DFT results

monoclinic Br8K2Mg3 (space group C2/m, no. 12) by r2SCAN+rVV10 => shortest Mg–Br bond length 2.63 Å, shortest K–Br bond length 3.19 Å
orthorhombic CuIn2Mg (space group Cmcm, no. 63) by r²SCAN => interband imaginary permittivity ε″ at 0.5 eV 35, interband imaginary permittivity ε″ at 0.75 eV 46, interband imaginary permittivity ε″ at 1 eV 53, interband imaginary permittivity ε″ at 1.25 eV 43, interband imaginary permittivity ε″ at 1.5 eV 47, interband imaginary permittivity ε″ at 2 eV 32
tetragonal B2CGdRh2 (space group I4/mmm, no. 139) by r²SCAN => average Bader volume of Gd 15.7 Å^3, average Bader volume of Rh 16.3 Å^3, average Bader volume of B 5.5 Å^3, average Bader volume of C 14.9 Å^3
tetragonal CCoY (space group P4/mmm, no. 123) by r²SCAN => unscreened Drude plasma frequency ħω_p 2.35 eV, lowest bare plasma energy over all polarisations 1.80 eV, energy of the lowest plasmon mode 16.27 eV, localized surface plasmon resonance quality factor −ε1/ε2 at 633 nm 0.01, solar-weighted absorptance of an optically thick sample 50 %, visible light transmittance of a 10 nm film 28 %
orthorhombic MoTa3 (space group Immm, no. 71) by r²SCAN => width of the hyperbolic region 0.00 eV, average imaginary part of the interband relative permittivity (800–2500 nm) 37
tetragonal Pd6SnTe2 (space group I4mm, no. 107) by r²SCAN => plasma energy ħω_p 3.45 eV, root-mean-square Fermi velocity 4.60 ×10⁵ m/s, product of electrical resistivity ρ and carrier mean free path λ 21.2 ×10⁻¹⁶ Ω m², lowest free-carrier plasma energy 1.83 eV, plasma frequency along the direction where it is highest 4.03 eV, product of bulk resistivity and mean free path (ρ0λ) along the optimal axis 15.7 ×10⁻¹⁶ Ω m²
Sc11Nb3O24 (space group P1) by HSE => calculated band gap Eg 4.8 eV
hexagonal Al3Pd2Sc3Si (space group P-62m, no. 189) by r²SCAN => volume 18 Å3/atom